gas-phase ion-pair formation e⁻ + AcOtBu → (CH3)3COC(O)CH2⁺ (rearranged) + H⁻ + e⁻, parent molecule: tert-butyl acetate
functional: PBE0-D3(BJ)//ωB97X-D3(BJ)
remark: not checked against measurements
thermodynamic energy threshold E$_{thr}$ at 0 K: 11.32 eV

MoO$_{2}$(CH$_{3}$)Cl* → MoO$_{2}$Cl* + CH$_{3}$* on Mo(111)
functional: harmonic transition-state theory on optB88-vdW//rev-vdW-DF2
remark: the same calculation in rev-vdW-DF2 missed its lab check on barriers
log10 k$_{fwd}$ (s⁻¹) at 200 °C: 12.7
log10 k$_{fwd}$ (s⁻¹) at 300 °C: 12.7
log10 k$_{fwd}$ (s⁻¹) at 400 °C: 12.8
log10(k$_{rev}$/s⁻¹) at 300 °C, per site at unit coverages: 9.4